DFT (r2SCAN) gives a (110)-oriented surface of AlAcO₃ (Pm3̄m) a surface formation energy of 1.77 J m⁻².
CCSD(T) embedded in MP2 predicts that AsH3 on a Si–Ge dimer of Si(100) at +2% strain has a binding energy for molecular adsorption of 0.692 eV, a hydrogen migration barrier of 0.507 eV, a dissociative adsorption energy (positive if bound) of 2.46 eV and an energy gain upon dissociation of 1.76 eV.
r²SCAN+rVV10 gives Agᵢ in CdGeSe₃ (I4̄2d) an Ag–host binding energy for a single guest atom of -0.68 eV, a ΔV_rel(Ag_i) of 27.4 Å^3 and a change in total magnetization of the cell upon insertion of one Ag atom of 0.00 μB.
PBEsol gives SiO2: α-quartz with 2 O added, structure a4a581 an E_rel (start = 0) of -1.04 eV.